Compound & Space group & Method & Result \\
\hline
CsLi$_2$Ca$_2$Br$_7$ & I4/mmm & r2SCAN+rVV10 & electron density of states mass 1.4 m_e; effective density of conduction states at 300 K 4.2e+19 per cm³; distance to the next conduction band 0.00 eV; hole mass 2.1 m_e; hole density of states mass 4.3 m_e; effective density of valence states at 300 K 2.2e+20 per cm³ \\
Cs$_2$KHfOF$_5$ & I4mm & r²SCAN & electron density of states mass 0.49 m_e; effective density of conduction states at 300 K 8.5e+18 per cm³; distance to the next conduction band 0.53 eV; hole mass 4.6 m_e; hole density of states mass 20 m_e; effective density of valence states at 300 K 2.2e+21 per cm³ \\
TlAgNpCl6 & P-31c & r2SCAN+rVV10 & electron density of states mass 16 m_e; effective density of conduction states at 300 K 1.6e+21 per cm³; distance to the next conduction band of its spin 0.00 eV; distance to the conduction bottom of the other spin 0.51 eV; hole mass 2.9 m_e; hole density of states mass 2.3 m_e \\
C$_{14}$H$_{14}$N$_6$O & Cc & r2SCAN+rVV10 & electron density of states mass 7.0 m_e; effective density of conduction states at 300 K 4.7e+20 per cm³; distance to the next conduction band 0.00 eV; hole mass 8.9 m_e; hole density of states mass 6.4 m_e; effective density of valence states at 300 K 4.1e+20 per cm³ \\
ZnFe$_4$F$_{12}$ & C2/m & r2SCAN+U & electron density of states mass 30 m_e; effective density of conduction states at 300 K 4.2e+21 per cm³; distance to the next conduction band of its spin 0.00 eV; hole density of states mass 28 m_e; effective density of valence states at 300 K 3.8e+21 per cm³; distance to the next valence band of its spin 0.00 eV \\
Ba3Tm2O5F2 & I4/mmm & r²SCAN & electron density of states mass 0.54 m_e; effective density of conduction states at 300 K 1e+19 per cm³; distance to the next conduction band 0.12 eV; hole mass 1.4 m_e; hole density of states mass 4.5 m_e; effective density of valence states at 300 K 2.4e+20 per cm³ \\
CsLiSe & P4/nmm & r2SCAN+rVV10 & electron density of states mass 1.7 m_e; effective density of conduction states at 300 K 5.8e+19 per cm³; distance to the next conduction band 0.45 eV; hole mass 1.4 m_e; hole density of states mass 2.7 m_e; effective density of valence states at 300 K 1.1e+20 per cm³ \\
Li$_2$TlLaO$_4$ & I$\bar{4}$2m & r²SCAN & electron density of states mass 0.75 m_e; effective density of conduction states at 300 K 1.6e+19 per cm³; distance to the next conduction band 2.86 eV; hole mass 3.1 m_e; hole density of states mass 3.1 m_e; effective density of valence states at 300 K 1.4e+20 per cm³ \\
Fr2TlYbF6 & Fm-3m & r²SCAN & electron density of states mass 18 m_e; effective density of conduction states at 300 K 1.9e+21 per cm³; distance to the next conduction band of its spin 3.84 eV; distance to the conduction bottom of the other spin 3.87 eV; hole mass 3.3 m_e; hole density of states mass 3.5 m_e \\
CuZnSi2O6 & C2/c & r²SCAN & electron density of states mass 12 m_e; effective density of conduction states at 300 K 1e+21 per cm³; distance to the next conduction band of its spin 2.33 eV; hole mass 9.6 m_e; hole density of states mass 12 m_e; effective density of valence states at 300 K 1e+21 per cm³ \\
C$_{19}$H$_{13}$N$_5$O$_2$ & Cc & r2SCAN+rVV10 & electron density of states mass 13 m_e; effective density of conduction states at 300 K 1.2e+21 per cm³; distance to the next conduction band 0.00 eV; hole mass 11 m_e; hole density of states mass 8.9 m_e; effective density of valence states at 300 K 6.6e+20 per cm³ \\
quartz-type GeO$_2$ & - & r²SCAN & electron density of states mass 0.42 m_e; effective density of conduction states at 300 K 6.8e+18 per cm³; distance to the next conduction band 3.89 eV; hole mass 8.1 m_e; hole density of states mass 24 m_e; effective density of valence states at 300 K 3e+21 per cm³ \\
Tl$_2$Ag$_2$PuSe$_4$ & C2/m & r2SCAN+rVV10 & electron density of states mass 6.8 m_e; effective density of conduction states at 300 K 4.4e+20 per cm³; distance to the next conduction band of its spin 0.03 eV; hole mass 1.3 m_e; hole density of states mass 1.9 m_e; effective density of valence states at 300 K 6.6e+19 per cm³ \\
Cs$_2$NpO$_2$S$_2$ & C2/m & r2SCAN+rVV10 & electron density of states mass 9.6 m_e; effective density of conduction states at 300 K 7.4e+20 per cm³; distance to the next conduction band of its spin 0.00 eV; hole mass 43 m_e; hole density of states mass 18 m_e; effective density of valence states at 300 K 2e+21 per cm³ \\
U(BH$_4$)$_3$ & Fm$\bar{3}$c & r²SCAN & electron density of states mass 2.1 m_e; effective density of conduction states at 300 K 7.8e+19 per cm³; distance to the next conduction band of its spin 0.00 eV; distance to the conduction bottom of the other spin 0.49 eV; hole mass 9.9 m_e; hole density of states mass 12 m_e \\
Cs$_2$NpI$_2$Br$_4$ & I4/mmm & r2SCAN+rVV10 & electron density of states mass 6.1 m_e; effective density of conduction states at 300 K 3.8e+20 per cm³; distance to the next conduction band of its spin 0.00 eV; distance to the conduction bottom of the other spin 0.70 eV; hole mass 3.0 m_e; hole density of states mass 4.2 m_e \\
PrErS$_3$ & P2$_1$/m & r²SCAN & electron density of states mass 0.45 m_e; effective density of conduction states at 300 K 7.5e+18 per cm³; distance to the next conduction band 0.21 eV; hole mass 0.81 m_e; hole density of states mass 0.84 m_e; effective density of valence states at 300 K 1.9e+19 per cm³ \\
BaCdPuO5 & C2/c & r²SCAN & electron density of states mass 6.9 m_e; effective density of conduction states at 300 K 4.6e+20 per cm³; distance to the next conduction band of its spin 0.01 eV; hole mass 21 m_e; hole density of states mass 11 m_e; effective density of valence states at 300 K 9e+20 per cm³ \\
Rb$_4$AuBrCl$_2$ & I4/mmm & r2SCAN+rVV10 & electron density of states mass 3.4 m_e; effective density of conduction states at 300 K 1.6e+20 per cm³; distance to the next conduction band 0.35 eV; hole mass 1.7 m_e; hole density of states mass 3.0 m_e; effective density of valence states at 300 K 1.3e+20 per cm³ \\
Li$_2$SnS$_3$ & C2/c & r²SCAN & electron density of states mass 1.2 m_e; effective density of conduction states at 300 K 3.3e+19 per cm³; distance to the next conduction band 0.36 eV; hole mass 0.96 m_e; hole density of states mass 4.9 m_e; effective density of valence states at 300 K 2.8e+20 per cm³ \\
Cu$_2$FeGeS$_4$ & I$\bar{4}$2m & r²SCAN & electron density of states mass 3.7 m_e; effective density of conduction states at 300 K 1.8e+20 per cm³; distance to the next conduction band of its spin 0.25 eV; hole mass 2.6 m_e; hole density of states mass 3.4 m_e; effective density of valence states at 300 K 1.6e+20 per cm³ \\
MnInBr3 & Pnma & r2SCAN+U+rVV10 & electron density of states mass 1.5 m_e; effective density of conduction states at 300 K 4.4e+19 per cm³; distance to the next conduction band of its spin 0.00 eV; hole mass 1.2 m_e; hole density of states mass 2.1 m_e; effective density of valence states at 300 K 7.7e+19 per cm³ \\
CaIn$_2$I$_2$Br$_2$ & C2/m & r2SCAN+rVV10 & electron density of states mass 0.75 m_e; effective density of conduction states at 300 K 1.6e+19 per cm³; distance to the next conduction band 0.11 eV; hole mass 1.2 m_e; hole density of states mass 2.1 m_e; effective density of valence states at 300 K 7.9e+19 per cm³ \\
CrPaTaO$_6$ & C2/c & r2SCAN+U & electron density of states mass 11 m_e; effective density of conduction states at 300 K 8.9e+20 per cm³; distance to the next conduction band of its spin 0.00 eV; distance to the conduction bottom of the other spin 0.12 eV; hole mass 6.1 m_e; hole density of states mass 6.2 m_e \\
KCeTe$_4$ & P4/nbm & r2SCAN+rVV10 & electron density of states mass 5.3 m_e; effective density of conduction states at 300 K 3.1e+20 per cm³; distance to the next conduction band of its spin 0.00 eV; distance to the conduction bottom of the other spin 0.12 eV; hole mass 1.6 m_e; hole density of states mass 2.2 m_e \\
CsRbPdI$_4$ & Pmmm & r2SCAN+rVV10 & electron density of states mass 1.1 m_e; effective density of conduction states at 300 K 3.1e+19 per cm³; distance to the next conduction band 3.72 eV; hole mass 1.0 m_e; hole density of states mass 1.4 m_e; effective density of valence states at 300 K 4.3e+19 per cm³ \\
Ca3P2S8 & P-3m1 & r²SCAN & electron density of states mass 0.87 m_e; effective density of conduction states at 300 K 2e+19 per cm³; distance to the next conduction band 0.46 eV; hole mass 0.75 m_e; hole density of states mass 1.5 m_e; effective density of valence states at 300 K 4.7e+19 per cm³ \\
K$_3$Pm$_2$BiSe$_6$ & C2/m & r2SCAN+rVV10 & electron density of states mass 1.6 m_e; effective density of conduction states at 300 K 5e+19 per cm³; distance to the next conduction band 0.24 eV; hole mass 1.8 m_e; hole density of states mass 5.8 m_e; effective density of valence states at 300 K 3.5e+20 per cm³ \\
Rb2Dy4Cu4S9 & C2/m & r²SCAN & electron density of states mass 1.3 m_e; effective density of conduction states at 300 K 3.8e+19 per cm³; distance to the next conduction band 0.69 eV; hole mass 1.3 m_e; hole density of states mass 1.5 m_e; effective density of valence states at 300 K 4.4e+19 per cm³ \\
VO(H$_2$PO$_4$)$_2$ & P4/ncc & r2SCAN+U & electron density of states mass 10 m_e; effective density of conduction states at 300 K 8.1e+20 per cm³; distance to the next conduction band of its spin 0.00 eV; hole density of states mass 26 m_e; effective density of valence states at 300 K 3.3e+21 per cm³; distance to the next valence band of its spin 0.00 eV \\
KNa(BH$_4$)$_2$ & R$\bar{3}$m & r²SCAN & electron density of states mass 2.3 m_e; effective density of conduction states at 300 K 8.9e+19 per cm³; distance to the next conduction band 0.90 eV; hole mass 5.3 m_e; hole density of states mass 13 m_e; effective density of valence states at 300 K 1.2e+21 per cm³ \\
NiMnCr$_2$O$_6$ & R3 & r2SCAN+U & electron density of states mass 10 m_e; effective density of conduction states at 300 K 8.4e+20 per cm³; distance to the next conduction band of its spin 0.03 eV; distance to the conduction bottom of the other spin 0.83 eV; hole mass 8.7 m_e; hole density of states mass 16 m_e \\